Computed values

compound, space group, theory, result
ZnPtSi, "Pnma, #62", r2SCAN meta-GGA, principal component of the electric field gradient at the zinc site 1.91 ×10²¹ V/m²; asymmetry parameter η of the Zn EFG tensor 0.74; magnitude of the Zn quadrupole coupling constant 5.63 MHz; highest nuclear quadrupole resonance frequency of zinc 1.55 MHz; principal component of the electric field gradient at the silicon site -2.17 ×10²¹ V/m²; asymmetry parameter η of the Si EFG tensor 0.55
Fe4ZrB, "P6/mmm, #191", r2SCAN meta-GGA, principal component of the electric field gradient at the boron site -0.83 ×10²¹ V/m²; asymmetry parameter η of the B EFG tensor 0.00; magnitude of the B quadrupole coupling constant 0.814 MHz; highest nuclear quadrupole resonance frequency of boron 0.407 MHz
Sn4InS5, "I4/m, #87", r2SCAN meta-GGA, principal component of the electric field gradient at the indium site 1.96 ×10²¹ V/m²; asymmetry parameter η of the In EFG tensor 0.00; magnitude of the In quadrupole coupling constant 36.7 MHz; highest nuclear quadrupole resonance frequency of indium 6.11 MHz; principal component of the electric field gradient at the tin site -2.15 ×10²¹ V/m²; asymmetry parameter η of the Sn EFG tensor 0.85
BiK2CsCl6, "C2/c, #15", r2SCAN+rVV10, principal component of the electric field gradient at the cesium site 3.52 ×10²¹ V/m²; asymmetry parameter η of the Cs EFG tensor 0.64; magnitude of the Cs quadrupole coupling constant 0.292 MHz; highest nuclear quadrupole resonance frequency of cesium 0.060 MHz
C10H32CoN6O16S2, P-1, r2SCAN+U+rVV10, principal component of the electric field gradient at the cobalt site 10.3 ×10²¹ V/m²; asymmetry parameter η of the Co EFG tensor 0.56; magnitude of the Co quadrupole coupling constant 105 MHz; highest nuclear quadrupole resonance frequency of cobalt 21.7 MHz; principal component of the electric field gradient at the sulfur site -0.46 ×10²¹ V/m²; asymmetry parameter η of the S EFG tensor 0.43
Y2CuSn3, Fmmm, r2SCAN meta-GGA, principal component of the electric field gradient at the copper site -0.88 ×10²¹ V/m²; asymmetry parameter η of the Cu EFG tensor 0.58; magnitude of the Cu quadrupole coupling constant 4.68 MHz; highest nuclear quadrupole resonance frequency of copper 2.47 MHz
TaInBiO6, "P4_2nm, #102", r2SCAN meta-GGA, principal component of the electric field gradient at the bismuth site -11.7 ×10²¹ V/m²; asymmetry parameter η of the Bi EFG tensor 0.93; magnitude of the Bi quadrupole coupling constant 119 MHz; highest nuclear quadrupole resonance frequency of bismuth 18.4 MHz; principal component of the electric field gradient at the indium site 7.25 ×10²¹ V/m²; asymmetry parameter η of the In EFG tensor 0.09
In5ZnCo2, "P4_2/m, #84", r2SCAN meta-GGA, principal component of the electric field gradient at the cobalt site 1.32 ×10²¹ V/m²; asymmetry parameter η of the Co EFG tensor 0.34; magnitude of the Co quadrupole coupling constant 13.4 MHz; highest nuclear quadrupole resonance frequency of cobalt 2.83 MHz; principal component of the electric field gradient at the zinc site -10.6 ×10²¹ V/m²; asymmetry parameter η of the Zn EFG tensor 0.12
Ti3Sb, "Pmmn, #59", r2SCAN meta-GGA, principal component of the electric field gradient at the antimony site 3.37 ×10²¹ V/m²; asymmetry parameter η of the Sb EFG tensor 0.16; magnitude of the Sb quadrupole coupling constant 44.3 MHz; highest nuclear quadrupole resonance frequency of antimony 13.2 MHz
ZnMg3O4, "P4/mmm, #123", r2SCAN meta-GGA, principal component of the electric field gradient at the zinc site -0.101 ×10²¹ V/m²; asymmetry parameter η of the Zn EFG tensor 0.00; magnitude of the Zn quadrupole coupling constant 0.298 MHz; highest nuclear quadrupole resonance frequency of zinc 0.089 MHz
Ag2CdP2S6, C2/c, r2SCAN+rVV10, principal component of the electric field gradient at the silver site 13.5 ×10²¹ V/m²; asymmetry parameter η of the Ag EFG tensor 0.02; principal component of the electric field gradient at the cadmium site 4.13 ×10²¹ V/m²; asymmetry parameter η of the Cd EFG tensor 0.65; principal component of the electric field gradient at the phosphorus site -0.68 ×10²¹ V/m²; asymmetry parameter η of the P EFG tensor 0.20
Sn2Cu2HfSc, "P3m1, #156", r2SCAN meta-GGA, principal component of the electric field gradient at the scandium site -2.28 ×10²¹ V/m²; asymmetry parameter η of the Sc EFG tensor 0.00; magnitude of the Sc quadrupole coupling constant 12.1 MHz; highest nuclear quadrupole resonance frequency of scandium 2.60 MHz; principal component of the electric field gradient at the hafnium site -12.8 ×10²¹ V/m²; asymmetry parameter η of the Hf EFG tensor 0.00
SnPd2SrP, "P4/nmm, #129", r2SCAN meta-GGA, principal component of the electric field gradient at the phosphorus site 0.23 ×10²¹ V/m²; asymmetry parameter η of the P EFG tensor 0.00
AlGaCoS4, "P4_122, #91", r2SCAN meta-GGA, principal component of the electric field gradient at the cobalt site -11.8 ×10²¹ V/m²; asymmetry parameter η of the Co EFG tensor 0.33; magnitude of the Co quadrupole coupling constant 120 MHz; highest nuclear quadrupole resonance frequency of cobalt 25.4 MHz; principal component of the electric field gradient at the gallium site -1.45 ×10²¹ V/m²; asymmetry parameter η of the Ga EFG tensor 0.95
SnLa3C, "Pm-3m, #221", r2SCAN meta-GGA, principal component of the electric field gradient at the lanthanum site -35.8 ×10²¹ V/m²; asymmetry parameter η of the La EFG tensor 0.00; magnitude of the La quadrupole coupling constant 178 MHz; highest nuclear quadrupole resonance frequency of lanthanum 38.2 MHz; principal component of the electric field gradient at the tin site 0.00 ×10²¹ V/m²; principal component of the electric field gradient at the carbon site 0.00 ×10²¹ V/m²
MoUBa2O6, "Fm-3m, #225", r2SCAN+U, principal component of the electric field gradient at the barium site 0.01 ×10²¹ V/m²; asymmetry parameter η of the Ba EFG tensor 0.00; magnitude of the Ba quadrupole coupling constant 0.058 MHz; highest nuclear quadrupole resonance frequency of barium 0.029 MHz; principal component of the electric field gradient at the molybdenum site -0.036 ×10²¹ V/m²; asymmetry parameter η of the Mo EFG tensor 0.00